Calculated properties

MS-PBEl gives CoNiAl₄ [P4/mmm] (remark: doubtful) an energy of mixing from CoAl2 and NiAl2 in the Fm-3m structure of -2.934 meV/atom.